{"compound": "rhombohedral TiMg₂Y₃S₈(0001)", "space_group": "R3̄m", "system": "top layer a half layer of Ti, then Mg", "method": "r2SCAN meta-GGA", "tensile surface stress averaged over directions [N/m]": -0.7}
{"compound": "tetragonal V₄SrCs₂O₁₂(100)", "space_group": "P4/mmm", "system": "top layer a half layer of CsSr, then 4 O, from the bulk band edges", "method": "r2SCAN meta-GGA", "ionization energy [eV]": 4.80}
{"compound": "tetragonal NbTe₄(100)", "space_group": "P4/ncc", "system": "top layer 2 Te, then Te", "method": "r²SCAN+rVV10", "surface energy [J/m2]": 0.34}
{"compound": "Nb2AlC MAX phase", "space_group": "P63/mmc", "system": "dilute Cu solute", "method": "r2SCAN meta-GGA", "remark": "it replaces Al; with a chemical potential of -0.49 eV for the replaced atom", "heat of solution from its element [eV]": 0.92}
{"compound": "tetragonal AlLa₂Sb₄(111)", "space_group": "P4̄m2", "system": "top layer Al, then La and, on the other side, top layer La, then Sb", "method": "r²SCAN+rVV10", "mean surface energy [J/m²]": 0.83, "mean tensile surface stress averaged over directions [N/m]": 0.7}
{"compound": "monoclinic GeAsP(001)", "space_group": "P2₁", "system": "top layer As, then P", "method": "r²SCAN+rVV10", "cleavage energy [meV/Å²]": 27.9, "tensile surface stress averaged over directions [N/m]": 0.4}
{"compound": "rhombohedral perovskite AlLaO₃", "method": "r2SCAN meta-GGA", "nearest neighbours (Al–O) [Å]": 1.90, "nearest neighbours (La–O) [Å]": 2.53}
{"compound": "orthorhombic LiSi₂N₃", "space_group": "Cmc2₁", "system": "point defect Mg_Li, Δμ at the growth limit of lowest defect ΔH_f", "method": "r²SCAN with HSE06 band edges", "formation energy with Fermi level in mid gap [eV]": 0.31}